DFT results

Al9NbTaTi [#42] was studied in r2SCAN meta-GGA, where its lattice constant a equals 5.413 Å, its lattice constant b equals 8.555 Å and its lattice constant c equals 16.23 Å. In experiments on bulk K (bcc, Im-3m), the band gap is 0 eV (a metal, no gap). Within RPBE, the (111) surface of K [Im-3m] (7.6 Å film) is found to have a computed band gap of 0.0 eV. Within PBE+D3(BJ), the (11-20) surface of Cu2AlGaO4 [P-3m1] (4.4 Å film) is found to have an ionization energy of 4.8 eV. Within WC, Cu4ICl3 [R3m] (under -1% of biaxial strain in the (111) plane (on the ordered crystal's own axes)) is found to have a computed widest gap near the Fermi level of 0.593 eV and a computed gap between filled and empty levels of 0.593 eV. The (110) surface of beta-dimagnesium silicide (thickness t = 4.5 Å) was studied in WC, where its electron affinity equals 3.2 eV. A neutral N vacancy (site 1 of 2) in Ti4CN3 [Cmmm] (32-atom cell) was studied in DFT (PBE), where its mean outward shift of the defect site's first shell of neighbours equals 0.071 Å and its largest shift of a host atom equals 0.078 Å. The (001) surface of ullmannite-type PdSbSe (thickness t = 9.5 Å) was studied in DFT (PBEsol), where its work function equals 4.7 eV. Within DFT (PBEsol), WTaC [#156] is found to have a density of states within about 0.2 eV of the Fermi level of 0.325 states/eV per atom, a mean Fermi velocity of 6.785 10⁵ m/s, a shear modulus (Hill average) of 174.5 GPa, a Young's modulus (Hill average) of 439.0 GPa, an elastic constant C11 of 543.5 GPa and an elastic constant C12 of 147.3 GPa. The (11-20) surface of ordered In0.5Al0.5As [#156] (thickness t = 8.3 Å) was studied in r2SCAN meta-GGA, where its electron affinity equals 3.7 eV. Within DFT (PBEsol), ZnPbS2 [#8] is found to have a lattice constant a of 12.89 Å, a lattice constant b of 3.748 Å, a lattice constant c of 4.022 Å, a density of 5.768 g/cm³, a mean distance to the nearest neighbour of 2.408 Å and a β of the conventional cell of 93.85 °. Within HSE06@PBE, a Zn(Cd) center (next to 4 Se) in Cd3Se2Te [#186] (substitution level 1/18) is found to have a computed widest gap near the Fermi level of 0.808 eV and a computed gap between filled and empty levels of 0.808 eV. Within DFT (PBE), C54 titanium disilicide [#70] (biaxially strained by +1% in the (001) plane) is found to have a density of states within about 0.4 eV of the Fermi level of 0.371 states/eV per atom. yttrium monochloride (YCl) [#166] was studied in MACE-MPA-0 (machine-learned potential) (remark: doubtful: it includes the strain energy of another functional's geometry), where its formation energy equals -1.6 eV per atom. Within r²SCAN+D3(BJ), Mo2WS3Se3 [#8] (remark: doubtful) is found to have an electron effective mass of 0.63 electron masses. Within DFT (PBEsol), a Vac(C)^× center in Si2COS [#9] (calculated in a cell of 30 atoms) is found to have a mean outward shift of the defect site's first shell of neighbours of -0.144 Å and a largest shift of a host atom of 0.613 Å. The (100) surface of Cd3F2Br4 [#139] (thickness t = 16.2 Å) was studied in DFT (PBE), where its mean distance to the nearest neighbour equals 2.459 Å, its distance between the film's outermost nuclei equals 16.39 Å and its shortest distance between two atoms equals 2.107 Å.